Calculated properties

According to PET-OMat-S (machine-learned potential), AlNb (Cmmm) has a volume per atom of 17.0 Å³ per atom.

At the r2SCAN+rVV10 level, a neutral sulfur monovacancy (VS) (site 1 of 6) in HgCd5S6 (P3m1) (36-atom host supercell, chemical potentials taken from the elemental phases) (remark: doubtful: it includes the strain energy of another functional's geometry) shows a formation energy E_f of 2.96 eV.

According to r²SCAN, a (110) slab of Al2NiMn (P4/mmm) (9.9-Å-thick slab) has a net magnetization of 0.78 μB/atom.

At the LDA level, V substituting for Nb in Ta3NbC4 (Pm-3m) (1 in 4) shows a near-Fermi-level density of states (DOS, window half-width ≈ 0.4 eV) of 0.363 states/eV per atom.

According to PBEsol+D3, Ge substituting for As (site 2 of 3) in Ga4AlP2As3 (Cm) (1 in 9) (remark: doubtful: it includes the strain energy of another functional's geometry) has a substitution energy of 1.12 eV.

According to GGA-PBEsol, the (100) surface of Si5C (I-4m2) (3.6 Å film, hydrogen-capped) has an IP of 4.30 eV.

At the PBE+D4 level, Ga2TeSe (P3m1) shows a directional harmonic mean hole mass ⟨1/m_h*⟩⁻¹ of 0.113 m₀.

At the HSE06 level, wurtzite CuI shows a computed minimum direct band gap of 2.733 eV. In the lab, CuI (F-43m) shows a band gap of 2.95 eV (298 K).

According to PET-OMat-S (machine-learned potential), a (110) slab of NaCl (11.9-Å-thick slab) has a γ_surf of 0.32 J m⁻². In experiments on NaCl (Fm-3m), the surface energy is 0.3 J/m² (in air, splitting).

According to r²SCAN, Al2AsSb (R3m) has a formation enthalpy of -0.40 eV atom⁻¹.

According to MS2, a (001) slab of CdSbS2Cl (Pnma) (6.4-Å-thick slab) (remark: doubtful: it includes the strain energy of another functional's geometry) has a γ_surf of 0.31 J m⁻².

At the r2SCAN+rVV10 level, iron replacing nickel (FeNi) in ilmenite-type TiNiO3 (12.5% Fe substitution) (remark: not the ground state) shows a cell spin magnetic moment of 18 μB and a maximum spin magnetic moment on a single atom of 3.480 μB.

According to GGA-PBEsol, oxygen replacing nitrogen (O_N) (next to 3 Mo and 3 V) in Mo2TiVN4 (P-3m1) (6.25% O substitution) has a near-Fermi-level density of states (DOS, window half-width ≈ 0.4 eV) of 0.398 states/eV per atom.

At the GGA-PBEsol level, a (100) slab of SrBaSi4 (I-4m2) (9.0-Å-thick slab) shows a near-Fermi-level density of states (DOS, window half-width ≈ 0.2 eV) of 0.392 states/eV per atom.

At the GGA-PBEsol level, Sn3Ge5 (P-43m) shows a volume per atom of 27.4 Å³ per atom.

At the GGA-PBEsol level, a (11-20) slab of NiCoSi4 (R-3m) (7.5-Å-thick slab) shows an E_vac − E_F of 5.04 eV.

At the GGA-PBEsol level, a nanosheet of ZrTe2 shows an E_vac − E_F of 4.98 eV.

According to RPBE, ruthenium replacing niobium (RuNb) in Nb2TaN3 (P-6m2) (1 out of 8) (remark: doubtful: it includes the strain energy of another functional's geometry) has a substitution energy of 3.59 eV.

At the HSE06 level, copper replacing lead (CuPb) in TiHfPb2O6 (I4mm) (1 out of 8) shows a computed largest energy gap near the Fermi level of 3.288 eV, a computed HOMO-LUMO gap of 3.288 eV, a cell spin magnetic moment of 1 μB and a maximum spin magnetic moment on a single atom of 0.687 μB.

At the GGA-PBEsol level, a (001) slab of ZnMg2Si2 (P2/c) (13.3-Å-thick slab) shows a near-Fermi-level density of states (DOS, window half-width ≈ 0.2 eV) of 0.206 states/eV per atom.

According to r²SCAN, a nanosheet of beta-MgCl2 (P-3m1) (2 ML) has a CBM depth below vacuum of 1.92 eV.

According to r²SCAN, P substituting for Se in Mg2SSe (P-4m2) (1 in 8) has a substitution energy of 3.32 eV.

At the optB88-vdW level, a nanosheet of CdGeBr2Cl4 (remark: doubtful: it includes the strain energy of another functional's geometry) shows a mixing enthalpy ΔH_mix with respect to CdGeBr6 and CdGeCl6 in the same 2D structure of 0.806 meV atom⁻¹.

According to PW91, a (110) slab of InPdLi2 (F-43m) (4.5-Å-thick slab) has an E_vac − E_F of 3.66 eV.

According to GGA-PBE, a neutral silicon monovacancy (VSi) in Sn2Ge5Si (R3m) (32-atom host supercell, chemical potentials taken from the elemental phases) has a formation energy E_f of 1.27 eV.

According to GGA-PBE, BiSrBaSb5 (P4/mmm) (remark: doubtful: the cell and its end members may not have kept one structure) has an energy relative to the composition-weighted average of BaSrBi6 and BaSrSb6 in their P4/mmm forms of -1.309 meV atom⁻¹.

According to GGA-PBE, the (010) surface of TiSi (Cmmm) (6.3 Å film) has an average nearest-neighbour interatomic distance of 2.634 Å, a film thickness measured between the outermost atomic centers of 4.177 Å and a shortest interatomic contact of 2.633 Å.

According to MACE-MPA-0 (machine-learned potential), Sc4ZnMgS8 (F-43m) has a K_0 of 71 GPa.

At the GGA-PBE level, a neutral tin self-interstitial (Sn_i) in TaSi3C3Sn (Pmm2) (32-atom supercell) shows a near-Fermi-level density of states (DOS, window half-width ≈ 0.4 eV) of 0.143 states/eV per atom.

At the GGA-PBE level, a (100) slab of NiFeB2 (Pmn21) (7.7-Å-thick slab) (remark: doubtful) shows an average nearest-neighbour interatomic distance of 1.937 Å, a film thickness measured between the outermost atomic centers of 6.184 Å and a shortest interatomic contact of 1.789 Å.

At the PBE+D3(BJ) level, a nanosheet of BiSbSe3 (R3m) (2 ML) shows a cleaving energy of 0.41 J m⁻².

According to GGA-PBEsol, a nanosheet of Al2SeS has a CBM depth below vacuum of 4.07 eV.